Calculated properties

Within LDA (VWN), the neutral Ti self-interstitial in 1T-titanium disulfide (biaxially strained by +1.5% in the (0001) plane, cell of 27 atoms) (remark: doubtful) is found to have a density of states N(E) averaged over approximately E$_{F}$ ± 0.4 eV of 0.463 states/eV per atom.

ordered HgTe$_{0.5}$Se$_{0.5}$ [#115] was studied in DFT (LDA), where its average volume per atom equals 31.0 Å³/atom.

Within DFT-r2SCAN, Pt substituting for Pd in C15 Laves phase BaPd2 [Fd-3m] (1 in 16) is found to have a ΔE$_{sub}$ of -0.38 eV.

Within DFT-PBE, an Al-for-Si substitution (site 1 of 2) in 4H-silicon carbide [#186] (1 out of 16) (remark: doubtful: it includes the strain energy of another functional's geometry) is found to have a ΔE$_{sub}$ of 1.64 eV.

The neutral Si self-interstitial in PtPdSi$_{2}$ [#11] (vs. pure elements, 32 atoms/cell) was studied in DFT-PBE (remark: doubtful: it includes the strain energy of another functional's geometry), where its E$_{form}$ equals 4.75 eV.

Within r2SCAN+rVV10, Br substituting for Se in SnWS3Se [P3m1] (1 in 4) (remark: doubtful) is found to have a net μ$_{spin}$ per cell of 0.125 μ_B and a largest atomic spin magnetic moment of 0.044 μ_B.

the (110) Fe$_{2}$CoNiB$_{2}$ surface [#42] (film 5.4 angstroms in thickness) was studied in DFT-PBEsol (remark: doubtful: it includes the strain energy of another functional's geometry), where its γ$_{surf}$ equals 3.09 J/m^2.

ThSiO4 [I41/amd] was studied in DFT-PBEsol, where its static relative permittivity equals 13.0.

Within DFT-PBEsol, the (001) Ti$_{2}$NbN$_{3}$ surface [#71] (film 9.1 angstroms in thickness) is found to have an average nearest-neighbor distance ⟨d$_{NN}$⟩ of 2.060 angstrom, a slab thickness d between the centres of the outermost atoms of 7.580 angstrom and a smallest interatomic separation of 1.987 angstrom.

W$_{2}$Nb$_{2}$SeS$_{3}$Te$_{4}$ [#156] was studied in rVV10, where its ΔE$_{f}$ equals -0.49 eV per atom.

Within PET-OMat-S+D3(BJ) (machine-learned potential), the (100) SrCdGeTe$_{4}$ surface [#111] (film 12.6 angstroms in thickness) is found to have a γ$_{surf}$ of 0.33 J/m^2.

Co$_{2}$PtTiAl$_{4}$ [#38] was studied in vdW-DF-C09, where its computed bandgap equals 0.00 eV.

Within rVV10, SnGeSe2 [Pmc21] is found to have an average volume per atom of 26.9 Å³/atom.

Within LDA (VWN), Zn$_{3}$SnTe$_{4}$ [#221] (remark: doubtful) is found to have a density of states N(E) averaged over approximately E$_{F}$ ± 0.4 eV of 0.264 states/eV per atom.

Within DFT-PBE, Sn$_{6}$Ge$_{3}$PbSi$_{2}$ [#5] is found to have a smallest interatomic separation of 2.639 angstrom.

ordered Cd$_{0.8}$Hg$_{0.2}$Te [#82] was studied in PET-MAD-S 1.6 (machine-learned potential), where its average volume per atom equals 35.3 Å³/atom.

Within DFT-PBEsol, BaLi$_{2}$GeSe$_{4}$ [#121] is found to have a hole effective mass m$_{h}$* harmonically averaged over directions of 0.667 m_e, a Voigt–Reuss–Hill shear modulus of 18.62 GPa, a modulus of elasticity (Hill average) of 47.72 GPa, a largest normal-mode wavenumber at the simulation cell's Brillouin-zone center of 317.9 cm-1, a Poisson's ratio from the Hill-averaged bulk and shear moduli of 0.281 and a polycrystalline P-wave velocity of 3.689 km/s.

Within PBEsol+D3(BJ), ordered Si$_{1.5}$Ge$_{1.5}$N$_{4}$ [#6] is found to have a computed largest energy gap near the Fermi level of 3.060 eV and a computed occupied-unoccupied gap of 3.060 eV.

Within DFT (LDA), the (110) AgCd surface [#221] (film 7.0 angstroms in thickness) (remark: doubtful) is found to have a density of states N(E) averaged over approximately E$_{F}$ ± 0.2 eV of 0.371 states/eV per atom.

the (11$\bar{2}$0) InGaS$_{3}$ surface [#161] (film 6.4 angstroms in thickness) was studied in DFT-PBE, where its EA equals 4.90 eV.

the (110) Heusler TiCo$_{2}$Mn surface (film 4.1 angstroms in thickness) was studied in DFT-PBE (remark: doubtful), where its average nearest-neighbor distance ⟨d$_{NN}$⟩ equals 2.372 angstrom, its slab thickness d between the centres of the outermost atoms equals 2.170 angstrom and its smallest interatomic separation equals 2.344 angstrom.

Within rev-vdW-DF2, a neutral Mo antisite on the Se site (next to 3 Mo) in WMo$_{2}$S$_{4}$Se$_{2}$ [#156] (vs. pure elements, 36 atoms/cell) is found to have an E$_{form}$ of 4.62 eV.

Bi$_{4}$AsTe$_{2}$Se$_{2}$Br [#8] was studied in r2SCAN+rVV10, where its ΔE$_{f}$ equals -0.32 eV per atom.

Within DFT-PBEsol, ordered AlAs$_{0.25}$Sb$_{0.75}$ [#160] is found to have an average volume per atom of 27.5 Å³/atom.